DFT results

Compound  Case  Theory  Mean bond length from Sn to the ligand's carbonyl O [Å]  d_avg(Sn–OH₂) [Å]  Count of donated hydrogen bonds to outer-sphere water  Number of hydrogen bonds accepted from outer-sphere water molecules
[Sn(C₅H₇O₂)(H₂O)₂]⁺(aq)  seesaw, singlet, ligand bound by 2 carbonyl O; ligand, in any protonation state: acetylacetonate  B3LYP-D4/C-PCM with 12 explicit outer waters  2.194  2.513  4  3